When the Pt(111)/wz-Al0.67Sc0.33N(0001)/Pt(111) heterostructure under short-circuit conditions (8 cation planes thick, ordered alloy with zigzag chains of the rarer cation, fcc Pt strained to fit the film, abrupt single-domain model, with Nb in place of the metal of the electrode's first plane at its top interface, at the top electrode) is calculated with spin-polarized r2SCAN+rVV10 on geometries relaxed without spin (remark: the same calculation in r2SCAN+rVV10 missed its lab check; an electrode reconstructed; includes any change in the interface's bonding), the change in the electron barrier on polarization switching (pointing away from the electrode minus toward it) is -0.85 eV.